Calculated properties

formula	space group	method	shear modulus [GPa]	Young's modulus [GPa]	Poisson ratio	density [g/cm³]	hydrostatic bulk modulus [GPa]	universal anisotropy index	lab value
cubic ScAg2Al	Fm-3m	DFT (r2SCAN)	32.7	88.9	0.36	6.77	105	3.8	-
tetragonal ScRh2IrB	P4/mmm	DFT (r2SCAN)	113	291	0.29	10.9	228	0.55	-
monoclinic niobium tetrachloride	C2/m	r2SCAN+rVV10	10.9	27.4	0.26	3.21	16.5	3.1	density = 3.2 g/cm³ (monoclinic, 298 K)
monoclinic Sr2Ca2Ni3C5	C2/m	DFT (r2SCAN)	32.7	86.4	0.32	4.13	80.0	2.6	-